First-principles data

At the HSE06 level, BaBi2B2O7 in R32, no. 155 shows a volume of 14.5 Å3/atom.